- triclinic Li11Ti5O16 in P-1, triclinic: r2SCAN mean atomic volume 8.8 Å³ per atom
- orthorhombic YMgAlGeO6 in Ibca, orthorhombic: HSE06 calculated E_g 5.40 eV